[DFT-r2SCAN] vacant Ga site holding 3 added H near the interface between amorphous Al₂O₃ and the amorphous InGaZnO₄ beneath it, at a depth of 2.2 Å in amorphous InGaZnO₄ from interface 1 (remark: one site in one model; includes a wider rearrangement of the stack; the passivant doesn't stay bonded at the defect; the defect moves or rebonds away from this site; its depth differs with its charge; not checked against measurements): −ΔE for the capture of 3 free H atoms, with q = 0 before and after capture = 13.54 eV
[DFT-HSE06] vacant Ga site holding 3 added H near the interface between amorphous SiO₂ and the amorphous InGaZnO₄ beneath it, at a depth of 2.6 Å in amorphous InGaZnO₄ from interface 1 (remark: one site in one model; the defect moves or rebonds away from this site; includes a wider rearrangement of the stack; not checked against measurements): −ΔE for the capture of 3 free H atoms, with q = +2 before and after capture = 13.73 eV
[DFT-HSE06] a Si vacancy with added 3 H near the interface of Si2N2O on Si(001), 3.5 Å into the Si from interface 1 (remark: one site in one model; a broken-symmetry spin state; includes a wider rearrangement of the stack; not checked against measurements): −ΔE for the capture of 3 free H atoms, with q = 0 before and after capture = 10.21 eV